First-principles data

tetragonal LaIr$_2$Sn$_2$ (P4/nmm, tetragonal), (1 0 1) surface plane by learned potential, on a structure that it relaxed and DFT didn't → MLIP adsorption energy E$_{ads}$ of C at the MLIP-relaxed geometry 2.23 eV, ΔE$_{ads}$ of CH$_3$ (ML potential for both geometry optimisation and energy) 0.63 eV, MLP-predicted E$_{ad}$ of C minus that of CH$_3$ on the MLP-relaxed structure 1.59 eV
ZrGa2 (I4/mmm), (112) surface by r²SCAN → vacuum work function 4.42 eV
α-PbO$_2$, (1 1 0) surface plane, terminated at a different atomic plane by r²SCAN+rVV10 → surface energy per unit area 1.20 J m-2
GaAl3O6 (Cm) by r²SCAN → B$_0$ 199 GPa